First-principles data

At the HISS level, cubic Ca₃Sn (space group Pm-3m) shows a frequency of the lowest Γ-point optical mode (negative values denote imaginary frequencies) of 96.34 cm^-1. According to r2SCAN meta-GGA, trigonal KNaP₂Zn₂ (space group P-3m1) has a directionally averaged hole effective mass (harmonic mean) of 0.234 m_0.